tungstenite (tungsten(IV) sulfide) in P63/mmc, Y replacing W (YW), 1 out of 8 / MS0 (remark: doubtful: it includes the strain energy of another functional's geometry) / substitution energy 1.07 eV